HSE06+D3(BJ) run on Zn2PI [R3m], sheet, 4 layers (remark: doubtful: the run may have ended in a false, metastable or unconverged electronic or spin state) finished: valence band maximum below the vacuum level = 4.42 eV
DFT-PBE run on CaPbF4 [R-3m, no. 166], neutral F vacancy (next to 1 Ca, 6 F and 3 Pb), 24-atom supercell under -1% (0001) biaxial strain ({111} of the parent cubic lattice), pure-element chemical potentials finished: formation energy = 5.31 eV
revPBE run on aluminum, (0001) thin film, thickness ≈ 12 Å, In substituted for the outermost Al finished: density of electronic states g(E) within roughly 0.2 eV on either side of the Fermi level = 0.466 states/eV per atom
DFT-PBE run on Sc2AlIn3N6 [Cm] (remark: doubtful: it includes the strain energy of another functional's geometry) finished: E_f = -0.70 eV atom⁻¹
MACE-MPA-0 (machine-learned potential) run on Cd2ZrO4 [Fd-3m, no. 227], neutral O vacancy, 28 atoms per supercell, pure elements as reference finished: formation energy = 4.48 eV
DFT (LDA) run on nickel orthosilicate spinel, Sb on the Si site, substitution level 1/4 (remark: doubtful: the moment doesn't fit the electron count, so bands are partly filled on this k-mesh) finished: total spin magnetic moment of the cell = 15.12 μ_B, largest local magnetic moment (spin contribution) = 1.487 μ_B
DFT (LDA) run on WMoS4 [Pmma], sheet, 1 layer finished: CBM depth below vacuum = 4.29 eV
DFT-PBEsol run on WP [P-6m2], (11-20) surface, 9.6 Å film finished: average nearest-neighbor distance = 2.421 Å, slab thickness between the outermost nuclei = 8.472 Å, shortest interatomic distance d_min = 2.365 Å
DFT-r2SCAN run on Pa3Sb4 [I-43d, no. 220], Zr on the Pa site, 16.7% Zr doping finished: lattice parameter along the a axis = 9.087 Å, average distance from the dopant site to its 8 nearest neighbors = 3.098 Å, per-atom volume change ΔV/V0 = -1.864 %
DFT-PBEsol run on Th2Al, (101) film, about 11 Å thick finished: lattice parameter along the a axis = 7.600 Å, lattice constant b = 9.451 Å, average nearest-neighbor distance = 3.029 Å, out-of-plane distance between the outermost atoms = 9.533 Å
DFT-PBE run on GaInAsSb [R3m, no. 160] finished: lattice parameter along the a axis = 4.388 Å, lattice constant c = 21.47 Å
DFT-PBE run on Ge4H, two-dimensional crystal finished: valence band maximum below the vacuum level = 4.38 eV
WC run on AuAlGa [F-43m], (110) surface, 4.3 Å film (remark: doubtful: it includes the strain energy of another functional's geometry) finished: surface formation energy = 1.05 J/m²
SevenNet-l3i5 (machine-learned potential) run on In2GeSiO7 [Cm, no. 8], neutral H interstitial defect, 33 atoms per supercell, pure elements as reference finished: formation energy = 0.04 eV
rev-vdW-DF2 run on PbSiAsSb [R3m, no. 160], two-dimensional crystal, layer number N = 1 (remark: doubtful) finished: CBM depth below vacuum = 4.43 eV
DFT (LDA) run on hcp Y [P63/mmc], (11-20) surface, 9.0 Å film finished: surface formation energy = 1.21 J/m²